Simulation summary

[Pt(C2H3N3)(OH)4(H2O)] (solvent: water), octahedral, singlet, ligand bound by 1 ring N, protonated at ring N; ligand, in any protonation state: 1,2,4-triazole by ωB97M-V/SMD//B3LYP-D4 with no outer waters -> Wiberg bond order from Pt to the ligand's ring N 0.38, lowest Wiberg bond order from Pt to hydroxide 0.46, highest Wiberg bond order from Pt to hydroxide 0.60, Wiberg bond order from Pt to water 0.27